Cu2ZnGeTe4 (space group I-4) / HSE06+D3 / calculated band gap: 0.72 eV
Cd2Sn2Sb3P (space group C2, no. 5) / HSE06 / calculated band gap: 0.35 eV
C2Te2F6 (space group P21/c, no. 14) / G0W0 with spin-orbit coupling / calculated band gap: 5.01 eV
Sc3Fe2Si3 (space group Cmcm) / r2SCAN / calculated band gap: 0.00 eV
double perovskite NaLa2OsO6 / HSE06 / calculated band gap: 2.59 eV
RaSi7P10 (space group P1, no. 1) / r2SCAN / calculated band gap: 1.07 eV
Sb8Te3 (space group R-3m, no. 166) / r²SCAN+D4 / calculated band gap: 0.00 eV
CuZn2InSe4 (space group Cm, no. 8) / HSE06 / calculated band gap: 1.01 eV
CoPt3O6 (space group Cmmm, no. 65) / HSE06 / calculated band gap: 1.28 eV
Ca2Sn3O8 (space group C2/m, no. 12) / HSE06 with spin-orbit coupling / calculated band gap: 4.32 eV
CaAgPO4 (space group Cmcm, no. 63) / HSE06 / calculated band gap: 3.79 eV
wurtzite-derived Mg2SbN3 (space group Cmc21) / HSE06 / calculated band gap: 2.70 eV